Crystal  Symmetry  System  Method  Remark  Result
As4La2Ni3Pd  P-4m2  -  HISS  -  density of states within about 0.4 eV of the Fermi energy 0.319 states/eV per atom
AuO2Rh  P63/mmc  (10-10) slab, film 13.3 angstroms in thickness  HSE06  -  calculated smallest direct gap 1.254 eV
Al2GaP2Sb  Imm2  neutral antisite Sb on the Ga sublattice (SbGa), 30-atom host supercell, chemical potentials taken from the elemental phases  LDA  doubtful: it includes the strain energy of another functional's geometry  formation energy 1.86 eV
Au2Cu4MgZn  C222  -  HSE06  -  formation energy from the elements -0.20 eV/atom
AgAl  P3m1  -  LDA  -  density of states within about 0.4 eV of the Fermi energy 0.280 states/eV per atom
AgSr2Zn  P4/mmm  -  PBEsol  -  lowest optical phonon frequency at Γ (imaginary shown as negative) 64.19 cm⁻¹
Ge2Pd4Si2Zr3  C2/m  Sb at the Si position (SbSi), 1 out of 6  r²SCAN+SOC  -  density of states within about 0.4 eV of the Fermi energy 0.350 states/eV per atom
GaHgNaO4Zn  I-4  -  HSE06  -  orientationally averaged effective hole mass (harmonic average) 0.807 mₑ; mixing enthalpy with respect to I-42m NaHg2GaO4 and I-42m NaZn2GaO4 -10.99 meV atom⁻¹